DFT results

| crystal | symmetry | case | theory | remark | result | lab value |
|---|---|---|---|---|---|---|
| Sc4NiZnAlGa | R3m | - | MVS | - | N(E) within ~0.2 eV of E_F 0.498 states/eV per atom | - |
| aluminium monoselenide | Fm-3m | - | SCAN+rVV10 | - | N(E) within ~0.2 eV of E_F 0.435 states/eV per atom; average electron speed at the Fermi level 8.711 10⁵ m/s | - |
| SrAuAs | P-6m2 | at 1 GPa | PBEsol | - | N(E) within ~0.2 eV of E_F 0.159 states/eV per atom | - |
| SbNiF6 | R-3 | at 1.5 GPa | SCAN | - | N(E) within ~0.2 eV of E_F 0.214 states/eV per atom; spin polarisation of the electronic states near the Fermi level -85.51 %; maximum spin magnetic moment on a single atom 1.700 Bohr magnetons | - |
| PbSnMo6 | Pm-3 | - | PBEsol | - | N(E) within ~0.2 eV of E_F 0.587 states/eV per atom | - |
| CaMgZnSi2 | I-4m2 | on the lattice of CaAgZnSi2 | SCAN | - | N(E) within ~0.2 eV of E_F 0.231 states/eV per atom | - |
| Sc3RuIr2Al3 | P-62m | -2.4% uniaxial strain along [0001] | BLYP | - | N(E) within ~0.2 eV of E_F 0.787 states/eV per atom | - |
| FeS | P-6m2 | on the lattice of TiS | MS-PBEl | - | N(E) within ~0.2 eV of E_F 0.713 states/eV per atom; average electron speed at the Fermi level 2.306 10⁵ m/s; spin polarisation of the electronic states near the Fermi level -13.97 %; maximum spin magnetic moment on a single atom 3.424 Bohr magnetons | unstrained FeS (hexagonal): ordered moment 4 μB (for Fe, neutron diffraction) |
| ordered NbS1.5Te0.5 | - | two-dimensional crystal | HSEsol | - | N(E) within ~0.2 eV of E_F 0.463 states/eV per atom | - |
| fcc titanium | - | - | PBEsol | - | N(E) within ~0.2 eV of E_F 1.654 states/eV per atom; average electron speed at the Fermi level 3.547 10⁵ m/s; G_Hill 36.84 GPa; Young's modulus (Voigt–Reuss–Hill average) 99.82 GPa; elastic stiffness c11 139.7 GPa; elastic stiffness c12 101.9 GPa | Ti (P63/mmc): Young's modulus 107 GPa (>99% pure); Ti (α hcp, P63/mmc): shear modulus 43 GPa |
| Zr6Ge2N | P-31m | +2% biaxial strain in the (11-20) plane | optB88-vdW | - | N(E) within ~0.2 eV of E_F 0.913 states/eV per atom | - |
| Al3Zr2Hf2 | P6/mmm | +1% biaxial strain in the (0001) plane | HSE06 | - | N(E) within ~0.2 eV of E_F 0.286 states/eV per atom; strain-induced change in total energy 3.596 meV atom⁻¹; average in-plane normal stress (+ tensile, − compressive) 2.580 GPa | - |
| NbPtSTe3 | P3m1 | - | r2SCAN+rVV10 | - | N(E) within ~0.2 eV of E_F 0.701 states/eV per atom | - |
| Hf5In2Sn | I4/mmm | - | PBEsol | - | N(E) within ~0.2 eV of E_F 0.779 states/eV per atom | - |
| Zn5Mg | P-62m | on the lattice of AuZn5 | r2SCAN | - | N(E) within ~0.2 eV of E_F 0.231 states/eV per atom | - |
| TiVS4 | P-3m1 | on the lattice of HfVS4 | LDA | - | N(E) within ~0.2 eV of E_F 0.425 states/eV per atom; spin polarisation of the electronic states near the Fermi level 23.78 %; maximum spin magnetic moment on a single atom 0.770 Bohr magnetons; spin-orbit-induced magnetic anisotropy energy (positive for an easy axis) 0.000 meV atom⁻¹; magnetocrystalline anisotropy energy per unit volume (positive values favor an easy axis) 0.000 MJ/m³; orbital magnetic moment μ_L of the most magnetic species -0.008 Bohr magnetons | - |
| Mn2Fe3Pt3 | R-3m | - | vdW-DF2 | not the ground state | N(E) within ~0.2 eV of E_F 1.343 states/eV per atom; spin polarisation of the electronic states near the Fermi level -3.53 %; maximum spin magnetic moment on a single atom 2.984 Bohr magnetons | - |
| Pd2Co | Immm | +2.25% biaxial strain in the (001) plane | WC | - | N(E) within ~0.2 eV of E_F 0.960 states/eV per atom; average electron speed at the Fermi level 3.270 10⁵ m/s; spin polarisation of the electronic states near the Fermi level -71.24 %; maximum spin magnetic moment on a single atom 2.075 Bohr magnetons | - |
| IrMn2 | C2/m | - | r2SCAN | - | N(E) within ~0.2 eV of E_F 0.961 states/eV per atom | - |
| MnCo4Pd4 | I4/mmm | on the lattice of MnCo4Ni4 | PBEsol | - | N(E) within ~0.2 eV of E_F 1.189 states/eV per atom; spin polarisation of the electronic states near the Fermi level -24.14 %; G_Hill 139.2 GPa; Young's modulus (Voigt–Reuss–Hill average) 375.3 GPa; elastic stiffness c11 671.2 GPa; elastic stiffness c12 185.9 GPa | - |
| Ni2CaAs2 | P4/nmm | -3% biaxial strain in the (001) plane | TM | doubtful: the k-mesh, or the interpolation on it, may be too coarse | N(E) within ~0.2 eV of E_F 0.586 states/eV per atom | - |
| CdAu3 | I4/mmm | +2% uniaxial strain along [110], other dimensions held | PBEsol | - | N(E) within ~0.2 eV of E_F 0.292 states/eV per atom; average electron speed at the Fermi level 12.95 10⁵ m/s; strain-induced change in total energy 3.806 meV atom⁻¹; longitudinal stress in uniaxial tension (+) or compression (−) 3.373 GPa | - |
| LiNi2Co | P4/mmm | - | MS2 | - | N(E) within ~0.2 eV of E_F 0.788 states/eV per atom; average electron speed at the Fermi level 3.184 10⁵ m/s; spin polarisation of the electronic states near the Fermi level -65.70 %; maximum spin magnetic moment on a single atom 1.866 Bohr magnetons | - |
| AlCuAgPt | Pmmm | -0.8% biaxial strain in the (001) plane | SCAN | - | N(E) within ~0.2 eV of E_F 0.330 states/eV per atom; average electron speed at the Fermi level 7.896 10⁵ m/s | - |
| LaCoZn3 | Pm-3m | at 5 GPa | WC | - | N(E) within ~0.2 eV of E_F 0.770 states/eV per atom; maximum spin magnetic moment on a single atom 0.000 Bohr magnetons | - |
| WRb2ClI2Br3 | Fmm2 | - | PBEsol | - | N(E) within ~0.2 eV of E_F 1.101 states/eV per atom | - |
| AgNi2Fe | P4/mmm | - | PBEsol | - | N(E) within ~0.2 eV of E_F 0.848 states/eV per atom; average electron speed at the Fermi level 3.588 10⁵ m/s; spin polarisation of the electronic states near the Fermi level -58.00 %; maximum spin magnetic moment on a single atom 2.601 Bohr magnetons; spin-orbit-induced magnetic anisotropy energy (positive for an easy axis) -0.040 meV atom⁻¹; magnetocrystalline anisotropy energy per unit volume (positive values favor an easy axis) -0.520 MJ/m³ | - |
| ordered Nb0.75Ta0.25Mo | P4/mmm | - | PBEsol | - | N(E) within ~0.2 eV of E_F 0.632 states/eV per atom; G_Hill 87.26 GPa; Young's modulus (Voigt–Reuss–Hill average) 233.1 GPa; elastic stiffness c11 410.8 GPa; elastic stiffness c12 148.8 GPa; elastic stiffness c13 149.4 GPa | - |
| InAu6Sb | I4/mmm | - | WC | - | N(E) within ~0.2 eV of E_F 0.286 states/eV per atom; G_Hill 21.76 GPa; Young's modulus (Voigt–Reuss–Hill average) 61.98 GPa; elastic stiffness c12 72.27 GPa; elastic stiffness c13 125.2 GPa; elastic stiffness c33 205.2 GPa | - |
| CuNi2Zr3 | P4/mmm | - | r2SCAN | - | N(E) within ~0.2 eV of E_F 1.143 states/eV per atom | - |
| Mn5CoNi | R3m | - | r2SCAN | - | N(E) within ~0.2 eV of E_F 1.345 states/eV per atom | - |
| Mg2RhIn | Cmcm | - | r2SCAN | - | N(E) within ~0.2 eV of E_F 0.407 states/eV per atom | - |